First-principles data

## Nb-Ag-Zn compound NbAg4Zn5 (P4/mmm)
r²SCAN results
nearest-neighbour bond length d(Ag–Zn): 2.75 Å
nearest-neighbour bond length d(Nb–Zn): 2.82 Å

## Pd-Pt compound Pd2Pt (P-3m1)
r²SCAN results
minimum Pd–Pd interatomic distance: 2.76 Å
minimum Pt–Pt interatomic distance: 2.77 Å

## Ni2Ir (C2/m)
r²SCAN results
minimum Ni–Ni interatomic distance: 2.51 Å
nearest-neighbour bond length d(Ni–Ir): 2.54 Å

## Ca3GaAl (Cmcm)
r²SCAN results
nearest-neighbour bond length d(Ca–Ga): 3.15 Å
nearest-neighbour bond length d(Ca–Al): 3.16 Å

## Sr-Ca compound Sr5Ca4 (I4/mmm)
r²SCAN results
minimum Ca–Ca interatomic distance: 3.92 Å
minimum Sr–Sr interatomic distance: 4.09 Å

## Ti-Cu-Ga compound Ti5CuGa4 (P4/mmm)
r²SCAN results
nearest-neighbour bond length d(Ti–Cu): 2.69 Å
minimum Ga–Ga interatomic distance: 2.79 Å
nearest-neighbour bond length d(Ti–Ga): 2.79 Å
minimum Ti–Ti interatomic distance: 2.79 Å

## Pd-Ag-Al compound Pd2AgAl3 (P4/mmm)
r²SCAN results
nearest-neighbour bond length d(Pd–Al): 2.61 Å
nearest-neighbour bond length d(Ag–Al): 2.77 Å

## Nb9Mn2Ge8 (Pnma)
r²SCAN results
nearest-neighbour bond length d(Mn–Ge): 2.55 Å
nearest-neighbour bond length d(Nb–Ge): 2.61 Å
minimum Nb–Nb interatomic distance: 2.61 Å

## C14H14Fe2O8Se (P-1)
r2SCAN+rVV10 results
nearest-neighbour bond length d(H–C): 1.09 Å
nearest-neighbour bond length d(C–O): 1.14 Å
minimum C–C interatomic distance: 1.51 Å
nearest-neighbour bond length d(Fe–C): 1.74 Å
nearest-neighbour bond length d(C–Se): 1.97 Å

## Ti-Nb compound Ti5Nb (Amm2)
r²SCAN results
nearest-neighbour bond length d(Ti–Nb): 2.79 Å
minimum Ti–Ti interatomic distance: 2.80 Å

## Ca-Au-Ga-Sn compound CaAu4Ga2Sn (R-3m)
r²SCAN results
nearest-neighbour bond length d(Au–Ga): 2.54 Å
nearest-neighbour bond length d(Au–Sn): 2.90 Å
nearest-neighbour bond length d(Ca–Au): 3.15 Å

## KNa3Pa4O12 (potassium sodium protactinium oxide) (Im-3)
r²SCAN results
nearest-neighbour bond length d(Pa–O): 2.18 Å
nearest-neighbour bond length d(Na–O): 2.41 Å
nearest-neighbour bond length d(K–O): 2.98 Å